DFT results

According to HSE, nickel on the silicon site in 4H-silicon carbide (4H, charge state +1, S = 1/2, hexagonal Si site, approximately Cs symmetry) has a total spin population on the C atoms of 0.14 electrons, a total spin population on the Ni atoms of 0.78 electrons and a total spin population on the Si atoms of 0.08 electrons.
At the HSE level, a carbon–oxygen defect pair (C_Si–Oᵢ) in β-silicon nitride (spin-1/2 center with charge -1 and roughly C1 symmetry) (remark: this charge is never the stable one) shows a total spin population on the C atoms of 0.00 electrons, a total spin population on the N atoms of 0.98 electrons, a total spin population on the O atoms of 0.00 electrons and a total spin population on the Si atoms of 0.02 electrons.
According to DD-PBE0 on HSE06 geometries, carbon on the silicon site in α-quartz silica (P3₂21) (spin-1/2 center with charge -1 and roughly C1 symmetry) (remark: this charge is never the stable one) has a total spin population on the C atoms of 0.69 electrons, a total spin population on the O atoms of 0.28 electrons and a total spin population on the Si atoms of 0.03 electrons.
At the r2SCAN on HSE06 geometries level, a substitutional oxygen atom in carbon (Fd3̄m) (q = +1, S = 1/2, approximately C_3v symmetry) shows a total spin population on the C atoms of 0.92 electrons and a total spin population on the O atoms of 0.08 electrons.